DFT results

Cd$_{4}$SeS$_{3}$ [P$\bar{4}$m2]; r2SCAN with spin-orbit coupling; linear coefficient of the conduction edge's spin splitting in r2SCAN: 0.00 eV Å; share of Rashba's pattern in the conduction edge's spins in r2SCAN: 0.00 %; valley splitting of the valence edge in r2SCAN: 0.000 meV